Simulation summary

GaMe3 adsorbed on amorphous SiO2 with 4.1 F per nm², coverage 0.69 per nm², intact by r²SCAN+rVV10 (remark: one small patch, and a learned potential made the glass; the surface is metastable, as it has a lower form) => shortest nonbonded distance from adsorbate Ga to surface O 2.90 Å